First-principles data

Compound & Symmetry & Case & Theory & Remark & Result \\
\hline
cubic barium fluoride & Fm$\bar{3}$m, no. 225 & oxygen substituting for fluorine (OF) & r2SCAN with HSE06 band edges & - & charge-state transition level (0/-) referenced to the VBM 4.46 eV; charge-state transition level (0/-) under the CBM 4.30 eV \\
BiSnSbO6 & P312 & Sb vacancy & r2SCAN with HSE06 band edges & further charges may be stable & charge-state transition level (0/-) referenced to the VBM 0.75 eV; charge-state transition level (0/-) under the CBM 2.70 eV; charge-state transition level (-/2-) referenced to the VBM 1.00 eV; charge-state transition level (-/2-) under the CBM 2.45 eV; charge-state transition level (2-/3-) referenced to the VBM 1.13 eV; charge-state transition level (2-/3-) under the CBM 2.32 eV \\